optB88-vdW//rev-vdW-DF2 run on reaction Ru(EtCp)(dmpd)(g) + 4 CH3CH(CH3)OH(g) → Ru(s) + 4 CH3C(CH3)O(g) + 7 C2H4(g), dmpd: 2,4-dimethylpentadienyl (remark: this method missed its lab check, putting depositions too far uphill) finished: reaction energy from total electronic energies = 4.89 eV, thermodynamic driving force as ΔG of reaction at 200 °C, each gas at 1 bar = -0.96 eV, thermodynamic driving force as ΔG of reaction at 300 °C, each gas at 1 bar = -2.03 eV, thermodynamic driving force as ΔG of reaction at 400 °C, each gas at 1 bar = -3.09 eV
r²SCAN+rVV10 run on free-standing (001) slab of polar orthorhombic (Pca21) HfO2 with 6 cation layers, polar axis [001], 1 H2O added to each side of the 26 Å² surface cell, positive and negative refer to the as-cut polarization (remark: not checked against measurements; the film left that phase as it relaxed, and what it became depends on the search) finished: vertical distance from cation layer 1 to cation layer 2, counted from the surface with positive bound charge = 2.297 Å, vertical distance from cation layer 2 to cation layer 3, counted from the surface with positive bound charge = 2.824 Å, vertical distance from cation layer 3 to cation layer 4, counted from the surface with positive bound charge = 2.293 Å, vertical distance from cation layer 4 to cation layer 5, counted from the surface with positive bound charge = 2.824 Å, vertical distance from cation layer 5 to cation layer 6, counted from the surface with positive bound charge = 2.297 Å
r²SCAN+rVV10//rev-vdW-DF2 run on CNH adsorbed on Al-terminated theta-CuAl2(001) (remark: the same calculation in rev-vdW-DF2 missed its lab check) finished: E_form (ref. CH4(g), NH3(g), H2(g)) = 2.21 eV
rev-vdW-DF2 run on CoCl2* + H* → CoCl* + HCl* on CoAl(110) (Al/Co termination) (remark: this method puts whole depositions too far uphill; the program warned about an electronic state) finished: ΔE_r (each adsorbed species calculated separately) = 1.48 eV
transition-state theory on ωB97M-V//PBE0-D3(BJ) run on the gas-phase reaction GeCl3(NHiPr) → GeHCl3 + HN=CMe2 (remark: not checked against measurements) finished: log10 of the high-pressure-limit rate constant in s⁻¹ at 200 °C = -16.4, log10 of the high-pressure-limit rate constant in s⁻¹ at 300 °C = -11.3, log10 of the high-pressure-limit rate constant in s⁻¹ at 400 °C = -7.7
ωB97M-V//ωB97X-D3(BJ) run on gas-phase dissociation GaCpMe⁺ → GaMe + Cp⁺ (remark: not checked against measurements) finished: 0 K dissociation energy = 4.16 eV
r2SCAN run on t-ZrO2:La (P42/nmc) with 6.25% La on the cation sublattice and 1.56% charge-compensating V_O on the O sublattice, lattice-matched to the polar phase's (001) plane under -3% biaxial strain, own minimum-energy orientation, cation disorder from a single Zr30La2O63 SQS (remark: not checked against measurements) finished: smallest of the three pseudocubic lattice parameters = 4.946 Å, intermediate edge length of the pseudocubic cell = 5.157 Å, longest pseudocubic lattice parameter = 5.315 Å
TASK run on near-interface oxygen vacancy at Al2O3/4H-SiC(0001), a-Al2O3/4H-SiC(0001) Si-face, interface 1, 2.9 Å into the a-Al2O3, site bonded to 3 Al (remark: one site in one model; includes a wider rearrangement of the stack; not converged with the cell's size; a lower structure may be missing; the same calculation in HSE06 missed its lab check) finished: E(+2/0) − E_V in terms of the 4H-SiC valence band edge = 1.25 eV
r²SCAN ΔSCF on r²SCAN+rVV10 geometries run on bare Co(0001) surface, surface Co atom (bonded to 9 Co, and to Cl of the adsorbate; level with the adsorbate-free surface's top heavy atom; one of 6 alike) beside reacted Si(nPr)Cl3 (split into C3H7ClSi (on Co) and 2 × Cl (on Co)), adsorbed at an areal density of 1.19/nm² (remark: its lab check passed, but had no case like this; its calibration, in a metal, may not carry over; other products may be lower; about the mean of a spin-split line) finished: binding energy of the Co 2p3/2 photoemission line (zero at the Fermi level, calibrated using one measured line) = 778.27 eV
r²SCAN ΔSCF run on α-quartz SiO2 [#154], carbon–tin complex (CSi–SnSi), charge 0, atom: C with 4 O at 1.39 to 1.40 Å, part of the defect (remark: such values missed their lab check) finished: C 1s core-level binding energy shift relative to substitutional C on the Si site in charge state 0 = -0.38 eV, initial-state C 1s binding-energy shift with respect to the C_Si defect with charge 0 = -0.28 eV, final-state contribution to the C 1s core-level shift relative to C on the Si site in charge state 0 = -0.10 eV
ωB97M-V//PBE0-D3(BJ) run on gas-phase reaction MoCl5(SMe) → MoCl5 + SMe (remark: not checked against measurements; unsure, as CCSD(T) disagrees; spin-contaminated; the program warned about an electronic state) finished: bond-breaking enthalpy at 298 K = 50.3 kJ/mol, Gibbs free energy change of the reaction at 298 K and 1 bar = 3 kJ/mol, Gibbs free energy change of the reaction at 500 K and 1 bar = -29 kJ/mol, Gibbs free energy change of the reaction at 700 K and 1 bar = -62 kJ/mol
r²SCAN ΔSCF on r²SCAN+rVV10 geometries run on bare RuAl(110) surface, In atom (in CH3In; bonded to C, and to 2 Ru and 2 Al of the surface) of reacted InMe3 (split into CH3In (on Al and Ru) and 2 × CH3 (on Al and Ru)), adsorbed at an areal density of 1.00/nm² (remark: not checked against measurements; other products may be lower) finished: core-level In 3d5/2 binding-energy shift (relative to In bonded to 3 C in gaseous InMe3, after adding the adsorbate-free surface's work function) = -2.00 eV, initial-state part of the In 3d5/2 shift (relative to In bonded to 3 C in gaseous InMe3, after adding the adsorbate-free surface's work function) = 1.15 eV, final-state (screening) part of the In 3d5/2 shift (relative to In bonded to 3 C in gaseous InMe3, after adding the adsorbate-free surface's work function) = -3.15 eV
rev-vdW-DF2//r²SCAN+rVV10 run on Cu2O(100) with 5.6 bridging OH per nm² (a model of copper's native oxide), reaction MoO2Br2 → MoO2Br* + Br* (with one of the surface's OH pulled off it and onto the Mo), 1.43 nm² cell (remark: r2SCAN+rVV10 missed its lab check on barriers) finished: transition-state energy relative to the separated reactants = -0.57 eV
HSE06 on r²SCAN+rVV10 geometries run on Pca2₁ ZrO2 with 9.38% Pb on cation sites, compensated by vacancies on 4.69% of O sites, relaxed lattice parameters and positions (zero stress), one Zr29Pb3O61 SQS, no configurational averaging (remark: not checked against measurements) finished: calculated energy band gap (counting any defect levels) = 3.95 eV
LAK + Boltzmann transport with a constant relaxation time run on WGe2 [#62], r2SCAN cell and atomic positions, with c > a > b (remark: the same calculation in r2SCAN missed its lab check on Hall coefficients for a constant mean free path; a component's sign depends on the scattering that is assumed) finished: initial slope dρ_H/dB of the ordinary Hall resistivity for B ∥ a at 295 K (negative if electron-like) = -3.16 ×10⁻¹⁰ m³/C, normal Hall coefficient at 295 K (low field along b, negative for n-type conduction) = -76.1 ×10⁻¹⁰ m³/C, low-field ordinary Hall coefficient R_H at 295 K for B ∥ c = -54.2 ×10⁻¹⁰ m³/C, direction-averaged initial slope dρ_H/dB of the ordinary Hall resistivity at 295 K (negative if electron-like) = -44.5 ×10⁻¹⁰ m³/C
LC-ωPBE-D3(BJ)/SMD//B3LYP-D4 with no outer waters run on reaction [RuF(H2O)5]²⁺(aq) + F⁻(aq) ⇌ [RuF2(H2O)4]⁺(aq) + H2O (remark: the same calculation in ωB97M-V/SMD missed its lab check; the method's mean absolute error on like measurements is 8.8 log units) finished: log K for binding at 25 °C = 17.5